Calculated properties

LDA gives wurtzite-structure GaN containing 4.17 at.% lithium and 4.17 at.% phosphorus relative to total cations (unstressed, one Ga44Li2P2N48 SQS, uniform polarity inversion across the flat-layer hexagonal state) (remark: not checked against measurements) a polarization reversal barrier of 449.4 meV per formula unit, a total energy change on polarization reversal with the dopant configuration frozen of 2.2 meV per formula unit and a ½ΔP on switching, c-axis component of 137.9 μC/cm².
PBEsol ΔSCF on r2SCAN+rVV10 geometries predicts that an O atom (in C9H21O3Ti; bonded to C and Ti; accepting an H bond from O; one of 2 alike) of the adsorbed product of the step O-H* + Ti(OiPr)4 → O-Ti(OiPr)3* + iPrOH on HfO2 (amorphous, 6.7 surface OH per nm²) (surface concentration Γ = 0.84 nm⁻²) (remark: its lab check passed, but had no case like this; one small patch, and a learned potential made the glass; the product may have lower forms) has an O 1s core ionization energy (relative to the vacuum level of the surface with no adsorbate, calibrated using one experimental peak) of 535.46 eV and a XPS chemical shift of O 1s from the substrate component of 0.95 eV.
HSE06 predicts that Ni in an interstitial position (Ni(i)) in rhombohedral dibismuth triselenide (R-3m) (each chemical potential set to the energy per atom of the pure element) (remark: a lower state may be missing; a hybrid suits this metal reservoir poorly; not checked against measurements) has an E_form (EF at midgap) of -0.31 eV, a preferred defect charge q with the electron chemical potential at mid-gap of 2 e, an E_f(q = +2, EF = E_VBM) of -1.15 eV and an E_f(q = +1, EF = E_VBM) of -0.52 eV.
optB88-vdW//rev-vdW-DF2 predicts that CH2CCH* → CH2CC* + H* on the Al-terminated Ni2Al3(10-11) surface (remark: not checked against measurements) has a ΔE_rxn (species adsorbed separately) of 0.44 eV.
rev-vdW-DF2 on r2SCAN+rVV10 geometries gives the reaction In-O + H2S → In-SH + H-O of one molecule with one In-O bond in InGaZnO4 glass (at one representative 2.13 Å In–O bond, attacked In coordinated by 6 O, leaving O by 1 Ga and 2 In at 98° and 136° to that bond) (remark: the same calculation in r2SCAN+rVV10 missed its lab check on reaction energies; a learned potential made the glass; other bonds change too; the search is unsure in glasses with a metal; the molecule falls apart with no barrier) a ΔrE relative to the infinitely separated molecule and glass, negative if exoergic of 1.95 eV.
r2SCAN+rVV10 predicts that hydroxylated α-Al2O3(1-102), with 4.1 terminal OH and 4.1 bridging OH per nm², after replacing 5.8 OH per nm² by Br (surface unit cell of 1.22 nm²) (remark: a rebuilt layer, which a real surface needn't reach; the starting surface has a lower form) has a back bonds broken per computational cell of 1.
RPBE//r2SCAN+rVV10 gives the ligand transfer F* + SiFCl3 → Cl* + SiF2Cl2, which hands Cl to a top Zr atom (originally bonded to 6 F) on β-ZrF4 (100) surface (surface unit cell of 1.54 nm²) (remark: not checked against measurements; the product has a lower form) a reaction energy from the separated reactants to the separated products of 0.31 eV and a ΔE_des of the gaseous product of -0.35 eV.
HSE06 predicts that C on O's site next to Mg on Zr's site in monoclinic ZrO2 (P21/c) (charge -1, spin 1/2, on the O site with 3 Zr at a mean 2.09 Å, about C1 symmetry, nucleus: O with 4 Zr at 2.05 to 2.28 Å, 2.59 Å from the atom with the most spin) (remark: this charge is never the stable one) has an isotropic hyperfine parameter a for ¹⁷O of -12.8 MHz, an electron–nuclear dipolar coupling constant T for ¹⁷O (A∥ = A_iso + 2T) of -3.06 MHz, a ¹⁷O quadrupole coupling constant of -1.08 MHz, a η of 0.59, a Voronoi atomic spin population ρ of 0.020 electrons and a s-orbital spin population in the atom's PAW sphere of 0.001 electrons.
HSE06-D3(BJ)//r2SCAN+rVV10 predicts that the reaction Mg* + 2 F* + 2 N2H4(g) → Mg vacancy + MgF2(N2H4)2(g) at a top Mg atom (originally bonded to 5 F) on MgF2(110) (surface unit cell of 1.58 nm²) (remark: not checked against measurements) has an energy of the overall reaction per atom removed of 3.38 eV.
r2SCAN gives an O atom (bonded to 3 Ga; 3.22 Å from the defect) at interstitial H (charge -1; as H on metal; nearest metals Ga at 1.6 Å, Ga at 2.7 Å, Ga at 2.9 Å, Zn at 3.2 Å and Zn at 3.4 Å) in In-Ga-Zn oxide (amorphous, 1:2:1 metal atomic ratio) (remark: such values missed their lab check; a learned potential made the glass; usually not the lowest form at this charge) a ¹⁷O NMR quadrupolar coupling parameter C_Q of 5.84 MHz and a quadrupole asymmetry parameter η of 0.61.
r2SCAN+rVV10 gives ZrO2:(Ba,Ta) in the polar Pca2₁ phase, on 6.25% and 12.5% of cation sites respectively (zero external stress, one Zr26Ta4Ba2O64 SQS supercell, one domain, index 1 for the long axis and 3 for the polar axis, pointing along P relative to fluorite) an electronic (clamped-ion) part of the piezoelectric coefficient e33 of 0.63 C/m2, an ion-relaxation contribution to e33 of -2.25 C/m2 and a clamped-ion elastic constant C33 of 406 GPa.
r2SCAN ΔSCF on r2SCAN+rVV10 geometries predicts that a surface Si atom (bonded to 2 Si and Ge, and to Cl of the adsorbate; 3.4 Å below the adsorbate-free surface's top heavy atom) beside reacted Cl2 (split into 2 × Cl (on Si)) on Cl-terminated Si0.5Ge0.5(100)-(2×1) (one Cl per dimer atom) (surface concentration Γ = 0.82 nm⁻²) (remark: one random arrangement of the alloy; other products may be lower) has a Si 2p3/2 core ionization energy (relative to the vacuum level of the surface with no adsorbate, calibrated using one experimental peak) of 106.13 eV, a XPS chemical shift of Si 2p3/2 from the substrate component of 0.83 eV, an initial-state contribution to the substrate-referenced silicon 2p3/2 binding-energy shift of 0.67 eV and a core-hole screening contribution to the Si 2p3/2 BE shift relative to the substrate signal of 0.16 eV.
DD-PBE0 on HSE06 geometries gives Cd substituting for Ge (CdGe) in rutile germanium(IV) oxide (P42/mnm) (charge -1, spin 1/2, about D2h symmetry, nucleus: Ge with 6 O at 1.83 to 1.93 Å, 2.92 Å from the atom with the most spin, mean of 2 alike) (remark: the isotropic part lacks core polarization) an isotropic ⁷³Ge hyperfine constant of 11.0 MHz and a ⁷³Ge axial hyperfine parameter b (defined by A∥ = a + 2b) of -0.12 MHz.
HISS + transition-state theory with r2SCAN prefactors predicts that interstitial H in amorphous In-W-Zn-O with an In:W:Zn atomic ratio of 3:1:2 (model 5 (155 atoms/cell)) (remark: a learned potential made the glass; the activation energy is too high, to judge by measurements on In-Ga-Zn oxides) has a log10 of the defect diffusion coefficient in cm²/s for charge state +1 at 100 °C of -18.1, a log10 of the defect diffusion coefficient in cm²/s for charge state +1 at 200 °C of -14.7, a log10 of the defect diffusion coefficient in cm²/s for charge state +1 at 300 °C of -12.5 and a log10 of the defect diffusion coefficient in cm²/s for charge state +1 at 400 °C of -10.9.
LAK ΔSCF on r2SCAN geometries gives a Zn atom (neighbours O at 1.97, 2.00 and 2.01 Å; H at 1.67 Å; nearest metal Zn at 3.29 Å; 1.67 Å from the defect) at an O vacancy holding two H (charge 0; as two H on metals; the missing O was bonded to 3 In and 1 Zn; nearest metals In at 2.1 Å, In at 2.1 Å, Zn at 2.3 Å, In at 2.5 Å and Zn at 2.9 Å) in In-Ga-Zn oxide (amorphous, 3:1:1 metal atomic ratio) (remark: not checked against measurements; a learned potential made the glass) a ΔBE(Zn 2p) relative to the Zn mean in the defect-free film of -0.06 eV.
HSE06 predicts that near-interface Al_Ga in an a-Al2O3/a-InGaZnO4 stack (at a depth of 2.2 Å in amorphous InGaZnO4 from interface 1, 5-fold coordinated by O) (remark: one site in one model; includes a wider rearrangement of the stack; involves a charge at which the stack's own anions bond to each other; this method missed its lab check) has a defect level (+2/0) above EV of a-InGaZnO4 of 1.39 eV, a (+2/0) charge transition level below the CBM of amorphous InGaZnO4 of 1.24 eV, a defect level (+2/0) above EV of a-Al2O3 of 0.98 eV and a (+2/0) charge transition level below the CBM of amorphous Al2O3 of 4.46 eV.
HSE06 on r2SCAN geometries predicts that an In atom (neighbours O at 2.10, 2.12, 2.15 and 2.21 Å; H at 1.80 Å; nearest metal Zn at 3.03 Å; 1.8 Å from the defect) at an O vacancy with one H 2.4 Å away (charge 0; as H on metal; the missing O was bonded to 2 In, 1 Ga and 1 Zn; the metals nearest to the vacant site are In at 2.0 Å, In at 2.1 Å, Ga at 2.2 Å, Zn at 2.5 Å and Zn at 3.6 Å) in amorphous In-Ga-Zn oxide (In:Ga:Zn = 1:3:2) (remark: a learned potential made the glass; this form is never the stable one in HSE06) has a s-orbital spin population in the atom's PAW sphere of 0.003 electrons, a l = 1 projected spin population in the atom's PAW augmentation sphere of 0.006 electrons and an on-site d spin population (PAW sphere) of 0.001 electrons.
HSE06 gives N occupying a lattice site of Si with additional H near the interface between a film of Si3N4 and its Si(001) substrate (at a depth of 2.1 Å in the Si from interface 1) (remark: one site in one model) a net spin moment, q = 0 of 0.00 μB.
optB88-vdW//rev-vdW-DF2 predicts that Ta(CH3O)(NH2)* → Ta(NH2)* + CH3O* on TaN(10-11) (ε phase, N-term.) (remark: this method puts whole depositions too far uphill) has a ΔE_rxn (species adsorbed separately) of 0.16 eV.
HSE06 on r2SCAN geometries gives an O atom (bonded to 3 Zn; 3.54 Å from the defect) at an O vacancy holding one H (charge +1; as H on metal; the missing O was bonded to 1 Ga and 2 Zn; nearest metals Ga at 1.8 Å, Zn at 1.9 Å, Zn at 2.4 Å, Zn at 3.3 Å and Zn at 3.4 Å) in non-crystalline Ga-Zn oxide of metal composition Ga:Zn = 1:2 (remark: such values missed their lab check; a learned potential made the glass) a ¹⁷O NMR quadrupolar coupling parameter C_Q of 4.72 MHz.
PBEsol ΔSCF on r2SCAN+rVV10 geometries predicts that a surface O atom (bonded to 4 Mg, and to Ta of the adsorbate; 0.7 Å above the adsorbate-free surface's top heavy atom) beside intact adsorbed TaCl5 on clean MgO(100) slab (surface concentration Γ = 0.71 nm⁻²) (remark: its lab check passed, but had no case like this; a bond of the surface opens) has an O 1s core ionization energy (relative to the vacuum level of the surface with no adsorbate, calibrated using one experimental peak) of 535.42 eV and a XPS chemical shift of O 1s from the substrate component of 1.38 eV.
rev-vdW-DF2 predicts that the cleavage of CH3Cl* into CH3* and Cl* on Al/Cu-terminated η2-CuAl(001) (setting with b shortest and a longest) has a transition-state C–Cl bond length for the bond being broken of 2.34 Å, a rigid-slab imaginary frequency at the first-order saddle point, given as a positive number of 301 cm^-1, a transition-state net Bader charge of the adsorbate of -0.62 e and a ZPE correction to Ea,fwd of -0.10 eV.
HISS gives interstitially incorporated H close to where an amorphous Al2O3 film meets a single layer of MoS2 (0.4 Å into the monolayer MoS2 from interface 2, bonded to 1 O at charge +1, bonded to 1 Al at charge -1, Fermi level at the VBM of monolayer MoS2, against H2 molecules) (remark: one site in one model; not converged with the cell's size; its depth differs with its charge; not checked against measurements) an E^f (q = -1) of 2.09 eV.
transition-state theory on RPBE with r2SCAN+rVV10's prefactor gives Au/Ir(100), single adatom at a close-packed step (remark: the same calculation in r2SCAN+rVV10 missed its lab check on barriers) a hopping rate per path along the step edge, at its foot, at 25 °C of 1.1e+07 s⁻¹, a hopping rate per path along the step edge, at its foot, at 100 °C of 1.3e+08 s⁻¹, a hopping rate per path along the step edge, at its foot, at 250 °C of 2.3e+09 s⁻¹ and a hopping rate per path along the step edge, at its foot, at 400 °C of 1.1e+10 s⁻¹.